oxygen vacancy containing a single hydrogen atom, amorphous InGaZnO4, 270 K/ps cooling, charge: -1, H–Zn bonds: 1.66 Å and 1.66 Å, nearest O to H: 2.66 Å / r2SCAN (remark: a learned potential made the glass; this method's wavenumbers just missed their lab check) / highest H vibrational frequency in the harmonic approximation 1631 cm-1 / Bader atomic charge of H -0.44 e